When vanadium impurity atoms dissolved in tetragonal CuAl₂ (I4/mcm, no. 140) (rich limits set by the pure elements or spontaneous vacancies, ignoring other compounds) is calculated with RPBE on r2SCAN geometries (remark: the same calculation in r2SCAN missed its lab check; this route is in doubt), the equilibrium activation energy of diffusion by Al vacancies, from its most stable site (Cu-rich) is 1.70 eV and the equilibrium activation energy of diffusion by Al vacancies, from its most stable site (Al-rich) is 1.95 eV.